Simulation summary

DFT-r2SCAN run on Au3LiZn2 in P4/mmm finished: atomic volume = 15.3 Å3/atom
DFT-PBEsol run on Ge2C in Imm2 finished: atomic volume = 14.9 Å3/atom
DFT-PBEsol run on TiSi2-type RuAl2, -0.5% biaxial strain parallel to (100) finished: atomic volume = 13.6 Å3/atom
DFT-PBEsol run on Na3PTe4 in I-43m finished: atomic volume = 29.1 Å3/atom